Formula, Symmetry, System, Method, Result
Ga4HgP4Se, "R3m, rhombohedral", -, HSE06, calculated E_g (direct) 1.63 eV; calculated band gap including spin-orbit coupling 1.51 eV; density ρ 5.19 g cm⁻³; signed distance to the hull of all other phases (positive above) 29 meV atom⁻¹
HfScSb, "P4/nmm, tetragonal", -, r²SCAN, "signed spin polarisation of the current (majority +, minority −) 0.00 %; min. plasma freq. over all directions 2.09 eV; plasma frequency maximized over polarization directions 3.94 eV; bulk resistivity times mean free path, ρ_0λ 15.9 10⁻¹⁶ Ω m²; ρ_0λ along the optimal transport axis 12.3 10⁻¹⁶ Ω m²; ρλ along the worst axis 38.2 10⁻¹⁶ Ω m²"
Cd2OS, "I-42d, tetragonal", -, TASK, calculated min. direct gap minus E_g (TASK mGGA) 0.00 eV
MnFe4Si3, Amm2, -, "r²SCAN, harmonic", "frequency of the lowest-lying optic mode at the Brillouin-zone centre (r²SCAN, imaginary taken as negative) 49 cm-1; largest vibrational wavenumber at the Brillouin-zone centre (r2SCAN, LO shift omitted) 463 cm-1; lowest phonon frequency at cell-doubling wave vectors from r2SCAN (negative values denote imaginary modes) -124 cm-1; r2SCAN most negative phonon frequency (0 if no imaginary modes) -124 cm-1; maximum phonon frequency (r2SCAN) 463 cm-1"
Y3Te4, C2/m, -, r²SCAN+rVV10, calculated band-gap energy 0.0 eV
Pt5Se4, P21/c, -, r²SCAN, shear modulus μ 54 GPa; elastic modulus 144 GPa
Ag5Sc, "C2/m, monoclinic", spin-orbit: if heavy, r²SCAN with the coupling to phonons, "r2SCAN electronic specific heat coefficient γ, including any spin-orbit correction 7.99 mJ/(mol K²)"
CeGaSbO6, P312, -, r²SCAN, compression modulus 175 GPa
PrNiZn4, P-6m2, -, isotropic Eliashberg theory in r²SCAN, "isotropic Eliashberg T_c (r2SCAN, SOC-corrected where applicable) 1.4 K"
SnCa2Ge2, "P4/mbm, tetragonal", -, "the Boltzmann equation for a metal (r²SCAN, scaled by Ziman's formula, with PBEsol's spin-orbit correction)", "ρ_ph(77 K) from Ziman's formula (r2SCAN, with any SOC correction) 7.88 μΩ-cm"
Ti6C4As, P63/mmc, -, r²SCAN, E_form -0.9 eV/atom
In2Au4Pd, "Cmmm, orthorhombic", -, r²SCAN, ρ(300 K) 16 μΩ-cm